DFT results

rhombohedral Sc3GaSe3S3 (space group R3) / HSE06 / cell volume per atom: 22.0 Å^3/atom
tetragonal Sc5Pt4Sn (space group P4/mmm) / HSE06 / computed band gap: 0.00 eV
monoclinic ZnAl2SnN4 (space group Pm) / PET-OMAD-S (machine-learned potential) / formation energy: -0.72 eV atom⁻¹
monoclinic LiGaSTe (space group Cc) / EV93 (remark: doubtful) / average electron effective mass: 0.63 m0
Mg2Zn3Se2O3 (space group P1) / MACE-MPA-0 (machine-learned potential) / Hill-averaged shear modulus GH: 27.72 GPa / Hill-averaged Young's modulus: 74.38 GPa / Poisson's ratio (Voigt–Reuss–Hill average): 0.342 / longitudinal sound velocity vl (polycrystalline): 5.007 km s⁻¹ / polycrystalline shear wave velocity: 2.455 km s⁻¹ / Debye temperature (elastic): 323.9 K
Ti6RuBi (space group Pm-3), at 6 GPa / PBEsol+SOC (remark: doubtful: the average over energy may be far from the value at the Fermi level itself, and can even change the other way) / density of states N(E) averaged over approximately EF ± 0.2 eV: 1.328 states/eV per atom
tetragonal Ba2CaRuS6 (space group I4/m) / r2SCAN / cell volume per atom: 24.0 Å^3/atom
triclinic C14H4S12 (space group P-1), -3% biaxial strain in the (001) plane / DD-r²SCANH / computed direct band gap: 2.528 eV
cubic Ti2MoRh (space group Fm-3m), on the lattice of Ti2MoCo / AM05 / density of states N(E) averaged over approximately EF ± 0.2 eV: 0.878 states/eV per atom / average band velocity magnitude at EF: 3.567 10⁵ m/s
monoclinic Ge4SeTe3 (space group Cm), -3.6% biaxial strain in the (001) plane / PET-OMAD-S (machine-learned potential) / cell volume per atom: 24.7 Å^3/atom
MgZrNi2Sb2 (space group R3m) / SevenNet-0 (machine-learned potential) / K0: 102 GPa
monoclinic Na2LiCa6N3Te3 (space group C2/m) / PBEsol / cell volume per atom: 21.0 Å^3/atom
tetragonal La3PdNi2 (space group P4/mmm) / PBEsol / density of states N(E) averaged over approximately EF ± 0.2 eV: 0.905 states/eV per atom / Hill-averaged shear modulus GH: 15.28 GPa / Hill-averaged Young's modulus: 42.88 GPa / C11: 107.8 GPa / C12: 54.41 GPa / C13: 56.44 GPa
monoclinic CdN6 (space group P21/c) / r²SCAN+D3(BJ) (remark: doubtful: it includes the strain energy of another functional's geometry) / formation energy: 0.40 eV atom⁻¹ [experimental value: CdN6 (Pbca): formation enthalpy 107.8 kcal/mol (298 K)]
ScIrCoSi (space group F-43m) / PBEsol / net spin moment: 0.25 μB per atom
SrMg3PbN4 (space group Cm), -1.5% uniaxial strain along [001] / HSE06 / computed band gap: 1.31 eV